Calculated properties

Ni4GeSi3 (Pm) / r²SCAN / net magnetization: 0.00 μ_B/atom